Simulation summary

1. YNiP2 in I-4m2, #119, Se dopant on a P site, 1 in 18: r²SCAN+SOC (remark: doubtful: it includes the strain energy of another functional's geometry) substitution energy E_sub 0.19 eV
2. MgPt5Ga in P4/mmm, Al substituting for Ga, 1 in 4: r2SCAN lattice parameter along the a axis 3.919 Å, c lattice constant 7.234 Å, ⟨d⟩ from the doped site to its 8 NNs 2.525 Å, relative change in volume per atom -0.186 %
3. CrN in I4/mmm, Ni substituting for Cr, 1 in 16: PBEsol+DMFT highest long-lived on-site d-electron moment in the paramagnetic (PM) phase 2.731 Bohr magnetons, instantaneous d-shell moment (maximum over sites) 2.978 Bohr magnetons
4. Mg2Co2Si in P4/mbm: OFR2 (remark: doubtful: it includes the strain energy of another functional's geometry) formation enthalpy -0.20 eV atom⁻¹
5. Co2AlSi2 in P-3m1: GAM average DOS within approximately ±0.4 eV of the Fermi level 0.345 states/eV per atom
6. Al8Si in I4/mmm, #139, (101) face, 10.8 Å film: PET-OMat-S (machine-learned potential) surface energy σ 0.91 J/m^2
7. Co5Cu in P-6m2, #187, (11-20) face, 4.9 Å film: r2SCAN ⟨dNN⟩ 2.371 Å, geometric slab thickness excluding atomic radii 3.645 Å, shortest interatomic distance 2.353 Å
8. Ta4Co5IrAl6 in Fmm2: PBEsol mean bond length at the Ir site for 12-fold coordination 2.715 Å